Simulation summary

Calculations on a Nb substitutional on Ti in Ta2TiMoC2 [P3m1, #156] (1 in every 4 substituted) with GGA-PBEsol yield an average DOS within approximately ±0.4 eV of the Fermi level of 0.470 states/eV per atom.
Calculations on Sc3InAlN5 [R3m] with MACE-MPA-0+D3(BJ) (machine-learned potential) yield an elastic stiffness c44 of 123.1 GPa and a ν_VRH of 0.239.
With GGA-PBE, we obtain for a Cd substitutional on Al in α-RbAlF4 [P4/mbm, #127] (1 in every 4 substituted) an average of the 6 shortest interatomic distances from the doping site of 2.179 Å and a relative variation of the volume per atom of 8.269 %.
Calculations on Pd5CdSe [P4/mmm] with r²SCAN yield an average DOS within approximately ±0.4 eV of the Fermi level of 0.336 states/eV per atom.
With GGA-PBEsol, we obtain for ordered Si1.5Ge0.5C (11-20) [P3m1, #156] (8.1 Å thick film) an E_surf of 0.9 J/m².
Calculations on TaNb2WO8 [P-1, #2] with MACE-MPA-0 (machine-learned potential) (remark: doubtful: it relaxed to a cell whose proportions differ from the given one's by over 8%) yield a Hill-averaged shear modulus GH of 53.82 GPa, an isotropic Young's modulus in the Voigt–Reuss–Hill (VRH) scheme of 146.7 GPa, a highest phonon frequency at q = 0 for the cell used in the calculation of 587.1 cm-1, a mixing enthalpy with respect to C2/m Nb3WO8 and C2/m Ta3WO8 of -8.962 meV atom⁻¹, a ν_VRH of 0.363 and a polycrystalline longitudinal sound velocity of 5.760 km s⁻¹.
Calculations on In substituting for Al (next to 9 Al and 5 Ru) in Ru2Al3 [I4/mmm] (1 in 27) with GGA-PBE yield an average DOS within approximately ±0.4 eV of the Fermi level of 0.335 states/eV per atom.
With r2SCAN+rVV10, we obtain for a neutral vacancy on the Mn sublattice in MnSeO4 [Cmcm, #63] (36-atom host supercell) (remark: not the ground state) a net magnetic moment of the simulation cell (spin only) of 23 Bohr magnetons and a largest on-site spin moment of 3.960 Bohr magnetons.